DFT results

Y₂SiSe (I4₁/amd), (101) face, thickness t = 10.3 Å by MS0 → near-Fermi-level density of states (DOS, window half-width ≈ 0.2 eV) 0.090 states/eV per atom